Crystal & Symmetry & Case & Theory & Remark & Result \\
\hline
4H-silicon carbide & - & $\mathrm{F_{C}}$-$\mathrm{Be_{Si}}$ pair, 4H polytype, charge 0, spin 1/2, on the hexagonal site of Si and the quasi-cubic site of C, about C1 symmetry, nucleus: Si with 3 C at 1.85 to 1.86 Å, with the most spin & HSE06 hybrid DFT & this charge is never the stable one & Voronoi atomic spin population ρ 0.440 electrons; s-orbital spin population in the atom's PAW sphere 0.036 electrons; atomic p spin population ρ$_p$ (PAW sphere) 0.187 electrons; d-orbital spin population in the atom's PAW sphere 0.001 electrons \\
monoclinic hafnium oxide & P2$_1$/c & $\mathrm{Lu_{Hf}}$-$\mathrm{F_{O}}$ pair, charge -1, spin 1/2, on the O site with 3 Hf at a mean 2.08 Å, about C1 symmetry, nucleus: Hf with 7 O at 2.05 to 2.24 Å, 3.38 Å from the atom with the most spin & HSE06 hybrid DFT & - & Voronoi atomic spin population ρ 0.029 electrons; s-orbital spin population in the atom's PAW sphere 0.001 electrons; d-orbital spin population in the atom's PAW sphere 0.028 electrons \\